r²SCAN predicts that the Ba_Li + Li_Ba antisite pair in cubic perovskite lithium barium fluoride (charge: 0) (remark: ends as another defect, in which an exchanged atom lies far from the site that it was given) has an antisite pair formation energy (nearby sites) of 6.40 eV.
r²SCAN with HSE06 band edges gives Na(Ca) in orthorhombic LiCa7Ge3H3 (Pnma) (Wyckoff 8d, x = 0.09, y = 0.11, z = 0.94, optimal growth conditions for forming this defect) a midgap formation energy of 0.24 eV.
r²SCAN predicts that the monoclinic TiNb2C3(10-1) surface (C2/m) (TiNb2C3-terminated, with TiNb2C3 beneath) has a surface energy of 1.65 J m⁻².
HSE gives Ni(Y) in xenotime yttrium phosphate (I4_1/amd) a (+/0) thermodynamic transition level above the valence band edge of 0.03 eV, a (+/0) thermodynamic transition level below the conduction band edge of 7.79 eV, a (0/-) thermodynamic transition level above the valence band edge of 0.63 eV, a (0/-) thermodynamic transition level below the conduction band edge of 7.20 eV, a (-/2-) thermodynamic transition level above the valence band edge of 5.52 eV and a (-/2-) thermodynamic transition level below the conduction band edge of 2.30 eV.
r²SCAN+rVV10 gives triclinic Hg2ZnF8 (P-1) a formation enthalpy of -1.64 eV/atom.
r²SCAN+rVV10 with HSE06 band edges predicts that Si(P) in monoclinic Ba3SnP3 (P2_1/c) (Wyckoff site 4e at 0.34, 0.03, 0.08, growth conditions giving the lowest defect formation energy) (remark: further charges may be stable) has an E_f(q = -1, EF = E_VBM) of 2.59 eV.
r²SCAN gives the (110) surface of C15 ZrFe2 (Fd-3m) (ending in half a plane of Fe over ZrFe) a workfunction of 3.99 eV.
r²SCAN+rVV10 gives the triclinic C13H10CdFNO5(001) surface (P-1) (H-terminated, with CHF, 2 C and 2 C beneath) a surface energy of 0.11 J m⁻².
r²SCAN gives the orthorhombic CsLiCdP2O7(110) surface (Pmc2_1) (terminated by 2 Cs, with O beneath, from the bulk band edges) an ionization potential of 6.09 eV.
r²SCAN with HSE06 band edges predicts that V(Cd) in monoclinic ordered Hg0.5Cd0.5O (C2/m) (remark: further charges may be stable; The perfect crystal gains by a distortion that a defect or a carrier set off in the larger supercell, so it is probably unstable at 0 K, and these numbers are for the undistorted form) has a (2+/0) thermodynamic transition level above the valence band edge of 0.31 eV, a (2+/0) thermodynamic transition level below the conduction band edge of 1.62 eV, a (0/2-) thermodynamic transition level above the valence band edge of 0.72 eV and a (0/2-) thermodynamic transition level below the conduction band edge of 1.21 eV.
HSE predicts that the (100) surface of Ag2SnTe3 (Cmc21) (ending in AgTe over SnTe, from the bulk band edges) has an ionization potential of 5.13 eV.
r²SCAN predicts that the (010) surface plane of orthorhombic Ag3(NO3)2(N3) (Cmc2_1) (N-terminated, with NO4 beneath, from the bulk band edges) has an electron affinity of 3.58 eV.